[SevenNet-l3i5 (machine-learned potential)] Cs2GeF2Cl4 in I4/mmm, +1% biaxial strain in the (001) plane: volume = 30.3 Å³/atom
[r²SCAN] OsGaCl₆ in R-3m (remark: not the ground state): net moment = 0.00 μB/atom
[optB88-vdW] NaICl₂ in P6₃/mmc: mean electron mass = 0.58 m_e
[MACE-MPA-0 (machine-learned potential)] YRu₂SiP in I4mm, at the lattice parameters of YFe₂SiP: lowest optical phonon at the zone centre (negative if imaginary) = 159.5 cm⁻¹